rhombohedral Ir3Pt(11-20) surface (R-3m), 6.8 Å slab; DFT-r2SCAN; density of states within about 0.2 eV of the Fermi level: 1.325 states/eV per atom
monoclinic Sc2Ta3C4 (C2/m), neutral tantalum vacancy (5-fold site), 27-atom host supercell; DFT-r2SCAN; mean outward shift of the defect site's first shell of neighbours: 0.099 Å; largest shift of a host atom: 0.144 Å
kesterite-type Cu2ZnSnSe4, gold substituting for copper (site 1 of 2), on 1 of 10 sublattice sites; DFT-r2SCAN; lattice constant a: 5.720 Å; lattice constant c: 11.43 Å; mean distance from the doped site to its 4 nearest neighbours: 2.587 Å; change in volume per atom: 1.192 %
HfAuAg (P4/nmm), (100) surface, 6.9 Å film; DFT-r2SCAN; work function: 3.70 eV
monoclinic MgHgZn2Se4 (Cm), gallium substituting for mercury, on 1 of 4 sublattice sites; DFT (LDA) (remark: doubtful: it includes the strain energy of another functional's geometry); substitution energy: 0.01 eV
tetragonal W2MoAl (P4_2/mmc), cadmium substituting for aluminum, on 1 of 8 sublattice sites; PET-OMAD-S (machine-learned potential); substitution energy: 2.25 eV
trigonal CaTlSbCl6 (P312), neutral chlorine vacancy, 27-atom host supercell; DFT-r2SCAN; net spin moment of the cell: 0.999 μB; largest spin moment on one atom: 0.354 μB
CrMo2CN2 (P-6m2), P substituting for N, 1 in 8; optB88-vdW (remark: doubtful: it includes the strain energy of another functional's geometry); substitution energy: 1.47 eV
hexagonal Ca2RhIn3(10-10) surface (P6_3/mmc), 5.1 Å slab; DFT-PBEsol; work function: 3.13 eV
tetragonal MnRh5Se8 (I-4m2), neutral interstitial hydrogen atom, 28-atom host supercell; DFT-r2SCAN (remark: doubtful); density of states within about 0.4 eV of the Fermi level: 0.365 states/eV per atom; spin polarisation near the Fermi level: 14.27 %; net spin moment of the cell: 5.136 μB; largest spin moment on one atom: 3.851 μB
orthorhombic W3Rh5 (Amm2); mBEEF; density of states within about 0.4 eV of the Fermi level: 0.726 states/eV per atom
orthorhombic HgGeSe (Pmn2_1); DFT-r2SCAN (remark: doubtful: it relaxed to a cell whose proportions differ from the given one's by over 8%); electron effective mass: 0.26 m_e